| compound | space group | system | functional | remark | isotropic ⁷³Ge hyperfine coupling a [MHz] | axial ⁷³Ge hyperfine coupling b (A∥ = a + 2b) [MHz] |
|---|---|---|---|---|---|---|
| zinc-blende Si₀.₅Ge₀.₅ | - | vacancy–B complex (VSi–BGe), an ordered alloy, charge 0, spin 1/2, about Cs symmetry, nucleus: Ge with 4 Si at 2.40 to 2.41 Å, 3.95 Å from the atom with the most spin, mean of 2 alike | DD-PBE0 on HSE06 geometries | the isotropic part lacks core polarization | -10.4 | -2.00 |
| rutile GeO2 | P42/mnm | vacancy of Ge next to interstitial H, charge -2, spin 1/2, about Cs symmetry, nucleus: Ge with 6 O at 1.77 to 1.96 Å, 4.34 Å from the atom with the most spin | PBEsol on HSE06 geometries | the isotropic part lacks core polarization | 1.82 | 0.01 |
| diamond-cubic germanium | - | vacancy–vacancy complex (VGe–VGe), at the measured lattice, charge -1, spin 1/2, about Cs symmetry, nucleus: Ge with 3 Ge at 2.48 to 2.50 Å, 3.42 Å from the atom with the most spin | PBEsol on HSE06 geometries | this charge is never the stable one; another electronic state than HSE06's; may be spin-contaminated; the isotropic part lacks core polarization | -2.83 | -0.09 |